First-principles data

complex between the products WF₅ and SiF(OSiH₃)₃ of the gas-phase reaction of WF₆ with Si(OSiH₃)₃, doublet; second reactant: a molecular model of an E′ centre, which is a threefold Si with an unpaired electron; surface modeled: silica by ωB97X-D3(BJ) (ωB97X-V for some structures) → entropy difference ΔS vs. free reactants (298 K, 1 bar) -187.4 J/(mol K)
pre-reaction complex of the gas-phase addition MoOCl₃ + NH₃ → Mo(NH₂)(OH)Cl₃, calculated as a doublet by ωB97X-D3(BJ) → entropy difference ΔS vs. free reactants (298 K, 1 bar) -156.6 J/(mol K), Hirshfeld partial charge summed over the first reactant's atoms -0.28 e, total spin population on the atoms of the first reactant 0.99
prereaction complex for the ligand exchange Co(CH₂CHCH₂)(CO)₃(g) + AlCl₃(g) → CoCl(CO)₃(g) + Al(CH₂CHCH₂)Cl₂(g), total electron spin 0 by ωB97X-D3(BJ) → entropy difference ΔS vs. free reactants (298 K, 1 bar) -187.2 J/(mol K), d(Co–Al) of the additional bond between the reactants 2.56 angstrom, Mayer bond order of the extra cobalt–aluminum bond connecting the two reactant fragments 0.38, Hirshfeld partial charge summed over the first reactant's atoms 0.38 e
prereaction complex for the ligand exchange CrO₂Cl₂(g) + AlH₃(g) → CrH(O)₂Cl(g) + AlH₂Cl(g), total electron spin 0 by ωB97X-D3(BJ) → entropy difference ΔS vs. free reactants (298 K, 1 bar) -121.1 J/(mol K), d(O–Al) of the additional bond between the reactants 2.06 angstrom, Mayer bond order of the extra oxygen–aluminum bond connecting the two reactant fragments 0.33, Hirshfeld partial charge summed over the first reactant's atoms 0.20 e
pre-reaction complex in the gas-phase reaction of CH₃C(O)OH with cyclo[OSiH₂OSiH₂OSiH₂] to give CH₃C(O)OSiH₂OSiH₂OSiH₂OH, singlet; second reactant: a molecular model of a siloxane ring of three Si; surface modeled: silica by ωB97X-D3(BJ) → entropy difference ΔS vs. free reactants (298 K, 1 bar) -158.2 J/(mol K), Hirshfeld partial charge summed over the first reactant's atoms 0.06 e
product-side complex in the gas-phase protolytic ligand exchange InF₃ + HCl → InClF₂ + HF, total electron spin 0 by ωB97X-D3(BJ) → entropy difference ΔS vs. free reactants (298 K, 1 bar) -118.5 J/(mol K), d(F–H) of the additional bond between the reactants 1.56 angstrom, Mayer bond order of the extra fluorine–hydrogen bond connecting the two reactant fragments 0.15, Hirshfeld partial charge summed over the first reactant's atoms 0.02 e
intermediate of the gas-phase ligand exchange Cu(P(CH3)3)Cp + AlH3 → CuH(P(CH3)3) + AlH2Cp, singlet, with both the reactant and the product bonds by ωB97X-D3(BJ) → entropy difference ΔS vs. free reactants (298 K, 1 bar) -145.8 J/(mol K), d(Cu–Al) of the additional bond between the reactants 2.61 angstrom, Mayer bond order of the extra copper–aluminum bond connecting the two reactant fragments 0.23, Hirshfeld partial charge summed over the first reactant's atoms 0.30 e
the product complex of the gas-phase abstraction GaF3 + H → GaF2 + HF, doublet by ωB97X-D3(BJ) → entropy difference ΔS vs. free reactants (298 K, 1 bar) -67.7 J/(mol K), Hirshfeld partial charge summed over the first reactant's atoms -0.20 e, total spin population on the atoms of the first reactant 1.00
pre-reaction complex of the gas-phase protolysis HfF₄ + N₂H₄ → Hf(NH₂NH)F₃ + HF, total electron spin 0 by ωB97X-D3(BJ) → entropy difference ΔS vs. free reactants (298 K, 1 bar) -140.3 J/(mol K), Hirshfeld partial charge summed over the first reactant's atoms -0.24 e
gas-phase ligand-exchange intermediate (reactants ScCl₃ + Al(CH₃)₃, products Sc(CH₃)Cl₂ + Al(CH₃)₂Cl), singlet, with both the reactant and the product bonds by ωB97X-D3(BJ) → entropy difference ΔS vs. free reactants (298 K, 1 bar) -172.2 J/(mol K), Hirshfeld partial charge summed over the first reactant's atoms -0.06 e
the reactant complex of the gas-phase ligand exchange Mo(CH2CHCH2)Cp(CO)2 + AlCl3 → MoCpCl(CO)2 + Al(CH2CHCH2)Cl2, singlet by ωB97X-D3(BJ) → entropy difference ΔS vs. free reactants (298 K, 1 bar) -171.6 J/(mol K), d(O–Al) of the additional bond between the reactants 1.90 angstrom, Mayer bond order of the extra oxygen–aluminum bond connecting the two reactant fragments 0.58, Hirshfeld partial charge summed over the first reactant's atoms 0.32 e
pre-reactive complex of the abstraction MoF₅ + H → MoF₄ + HF in the gas phase, triplet electronic state by ωB97X-D3(BJ) → entropy difference ΔS vs. free reactants (298 K, 1 bar) -59.0 J/(mol K), Hirshfeld partial charge summed over the first reactant's atoms 0.00 e, total spin population on the atoms of the first reactant 1.01
intermediate of the gas-phase ligand exchange Ni(acac)2 + BH3 → NiH(acac) + BH2OC(CH3)(CHC(CH3)(O)), triplet, with both the old and the new bonds; acac: acetylacetonate by ωB97X-D3(BJ) (remark: a ground state's spin is unsure) → entropy difference ΔS vs. free reactants (298 K, 1 bar) -150.2 J/(mol K)
product complex of the gas-phase ligand exchange Pt(MeCp)(CH3)3 + AlH(CH3)2 → PtH(MeCp)(CH3)2 + Al(CH3)3, total electron spin 0 by ωB97X-D3(BJ) → entropy difference ΔS vs. free reactants (298 K, 1 bar) -192.1 J/(mol K), d(Pt–Al) of the additional bond between the reactants 2.92 angstrom, Mayer bond order of the extra platinum–aluminum bond connecting the two reactant fragments 0.19, Hirshfeld partial charge summed over the first reactant's atoms 0.09 e
intermediate local minimum on the gas-phase silylation path from Ir(CH₂CHCH₂)(CO)₃ + SiH₄ to Ir(SiH₃)(CO)₃ + CH₃CHCH₂, singlet, Ir–C not yet broken, Ir–Si already formed, no other reacting bond present by ωB97X-D3(BJ) → entropy difference ΔS vs. free reactants (298 K, 1 bar) -132.9 J/(mol K), d(Ir–H) of the additional bond between the reactants 1.62 angstrom, Mayer bond order of the extra iridium–hydrogen bond connecting the two reactant fragments 0.75, Hirshfeld partial charge summed over the first reactant's atoms 0.14 e
the reactant complex of the gas-phase abstraction AlCl3 + SiCl3 → AlCl2 + SiCl4, doublet by ωB97X-D3(BJ) → entropy difference ΔS vs. free reactants (298 K, 1 bar) -151.8 J/(mol K), d(Al–Cl) of the additional bond between the reactants 2.42 angstrom, Mayer bond order of the extra aluminum–chlorine bond connecting the two reactant fragments 0.47, Hirshfeld partial charge summed over the first reactant's atoms -0.22 e, total spin population on the atoms of the first reactant 0.09
gas-phase ligand-exchange intermediate (reactants Nb(CH₃O)₅ + SiH₂Cl₂, products Nb(CH₃O)₄Cl + SiH₂ClOCH₃), singlet, with both the reactant and the product bonds by ωB97X-D3(BJ) → entropy difference ΔS vs. free reactants (298 K, 1 bar) -192.9 J/(mol K), Hirshfeld partial charge summed over the first reactant's atoms 0.18 e
the reactant complex of the gas-phase insertion AlH(CH3)2 + SiH2 → AlH(SiH2CH3)(CH3), singlet by ωB97X-D3(BJ) → entropy difference ΔS vs. free reactants (298 K, 1 bar) -159.1 J/(mol K), d(Al–H) of the additional bond between the reactants 1.80 angstrom, Mayer bond order of the extra aluminum–hydrogen bond connecting the two reactant fragments 0.37, d(H–Si) of the additional bond between the reactants 1.62 angstrom, Mayer bond order of the extra hydrogen–silicon bond connecting the two reactant fragments 0.58, Hirshfeld partial charge summed over the first reactant's atoms 0.09 e
reactant complex of the gas-phase reaction Si(CH3)3(NHSi(CH3)3) + Si(OH)(NH2)3 → Si(CH3)3(OSi(NH2)3) + Si(CH3)3(NH2), singlet; second reactant: a molecular model of a silanol on nitride; surface modeled: silicon nitride by ωB97X-D3(BJ) → entropy difference ΔS vs. free reactants (298 K, 1 bar) -192.5 J/(mol K), Hirshfeld partial charge summed over the first reactant's atoms 0.04 e
an intermediate of the gas-phase oxidative addition CuCl + SiH2Cl2 → Cu(SiH2Cl)Cl2, singlet, with both the old and the new bonds, off the path by ωB97X-D3(BJ) → entropy difference ΔS vs. free reactants (298 K, 1 bar) -134.3 J/(mol K), Hirshfeld partial charge summed over the first reactant's atoms -0.16 e
reaction intermediate on the gas-phase addition pathway from VOCl₃ and BH₃ to VH(BH₂O)Cl₃, singlet, with both the reactant and the product bonds by ωB97X-D3(BJ) → entropy difference ΔS vs. free reactants (298 K, 1 bar) -148.2 J/(mol K), d(V–B) of the additional bond between the reactants 2.33 angstrom, Mayer bond order of the extra vanadium–boron bond connecting the two reactant fragments 0.28, Hirshfeld partial charge summed over the first reactant's atoms 0.12 e
the reactant complex of the gas-phase ligand exchange PtCl2(CO)2 + SiH2I2 → PtClI(CO)2 + SiH2ClI, singlet by ωB97X-D3(BJ) → entropy difference ΔS vs. free reactants (298 K, 1 bar) -159.4 J/(mol K), Hirshfeld partial charge summed over the first reactant's atoms 0.01 e
gas-phase ligand-exchange intermediate (reactants Nb(CH₃O)₅ + Al(CH₃)₃, products Nb(CH₃O)₄(CH₃) + Al(CH₃O)(CH₃)₂), singlet, with both the reactant and the product bonds by ωB97X-D3(BJ) → entropy difference ΔS vs. free reactants (298 K, 1 bar) -212.3 J/(mol K), Hirshfeld partial charge summed over the first reactant's atoms 0.17 e
product complex of the gas-phase silylation Mo(CH2CHCH2)Cp(CO)2 + SiH4 → Mo(SiH3)Cp(CO)2 + CH3CHCH2, total electron spin 0 by ωB97X-D3(BJ) → entropy difference ΔS vs. free reactants (298 K, 1 bar) -148.0 J/(mol K), C–Si bond length for the shorter additional bond between the two reactants 2.51 angstrom, C–Si Mayer bond order (shorter extra bond linking the reactants) 0.19, length of the longer additional bond between the reactants (C-Si) 2.72 angstrom, C-Si Mayer bond index for the longer of the additional bonds between the reactant fragments 0.16, Hirshfeld partial charge summed over the first reactant's atoms 0.10 e